Calculated properties

Q: What does DFT-PBEsol give for a (100) slab of Zn5S3SeTe (Imm2) (t_film = 7.9 Å)?
A: The ionization energy is 5.16 eV.